Simulation summary

Compound	Symmetry	Case	Method	Result
NiTiGe2	Pmn2_1, #31	-0.75% biaxial strain parallel to (001)	r²SCAN	maximum first-shell Ni–neighbour separation r_max 2.729 Å; strain perpendicular to the (001) plane 0.454 %
orthorhombic nickel germanide	-	+2% biaxial strain parallel to (001)	GGA-PBE	maximum first-shell Ni–neighbour separation r_max 2.842 Å; strain perpendicular to the (001) plane -2.082 %
Sn8AuNi	C222, #21	+2.4% biaxial strain parallel to (100)	GGA-PBEsol	maximum first-shell Ni–neighbour separation r_max 2.739 Å; strain perpendicular to the (100) plane -1.447 %
B33 NiZr	-	-0.8% biaxial strain parallel to (001)	r²SCAN	maximum first-shell Ni–neighbour separation r_max 2.763 Å; strain perpendicular to the (001) plane 0.894 %
Ni2CoRuSi8	P2/m, #10	+2.4% biaxial strain parallel to (001)	GGA-PBE	maximum first-shell Ni–neighbour separation r_max 2.432 Å; strain perpendicular to the (001) plane -1.967 %
delta-Ga3Ni5	-	+2% [001] uniaxial strain	GGA-PBEsol	maximum first-shell Ni–neighbour separation r_max 2.650 Å; average strain perpendicular to the loading direction -0.699 %
ordered PtNiGe0.5Si1.5	Pm, #6	-0.8% biaxial strain parallel to (100)	GGA-PBE	maximum first-shell Ni–neighbour separation r_max 2.940 Å; strain perpendicular to the (100) plane 0.709 %
PdNiGe2	P21/m	+2% biaxial strain in the (001) plane	GGA-PBEsol	maximum first-shell Ni–neighbour separation r_max 2.941 Å; strain perpendicular to the (001) plane -2.431 %